| compound | case | theory | remark | result |
|---|---|---|---|---|
| F⁻-induced Si–Ge bond scission in the SiGe model cluster SiH2(GeH3)-GeH3 in water | with 2 extra explicit water molecules and 1 M etchant, via an associative route | ωB97M-V/SMD//B3LYP-D4 | this method missed its lab check; no saddle was found, so a constrained structure stands in for it; a structure keeps a stray imaginary mode | E_elec of the Si–O bond-forming transition state TS3 relative to the sum of the isolated reactant energies 7.0 kJ mol⁻¹ |
| the aqueous cleavage of the Si-C bond of Si(OH)3-CH2SiH3 (a cluster model of SiC or SiCO) by HF | 6 further explicit waters, etchant at 1 mol/L, dissociative path | ωB97M-V/SMD//B3LYP-D4 | this method missed its lab check; no saddle was found, so a constrained structure stands in for it | electronic energy of the third transition state relative to the separated reactants (Si-F forms and 2 H transfers) 85.4 kJ/mol |